Calculations on the band of the Si-O stretch of O bonded to Hf and Si (mixed with the Hf-O stretch of O bonded to Hf and Si; one mode per cell) at the reacting site before the step O-HfCl3* + Me2NNH2 → O-HfCl2(NHNMe2)* + HCl (earlier: HfCl4 binds at O-H and loses Cl as HCl) on low-cristobalite SiO₂(101) (single-silanol coverage: 4.9 nm⁻²) (1.6 nm² cell) with r²SCAN+rVV10 (remark: such values missed their lab check in r2SCAN+rVV10) yield a harmonic frequency of 1031 cm^-1 and a harmonic frequency of the deuterated isotopologue (D replacing H) of 1033 cm^-1.